DFT results

compound, space group, case, theory, result
La6O12U, "R-3, no. 148", +1.5% biaxial strain parallel to (0001), v2-sregTM, calculated band gap 2.0 eV
C10H8BrP3O2, P21/m, -, HSE06+D3(BJ), calculated smallest direct gap 3.224 eV; hole mass (harmonic mean over directions) 2.714 m_e
C2TaZr, "C2/m, no. 12", -, PBEsol, volume 12 Å³ per atom
HfS8Sn2V, "P3m1, no. 156", AFM stacking of FM (0001) layers, HSE06+D3(BJ), net magnetic moment 0.0 μB per atom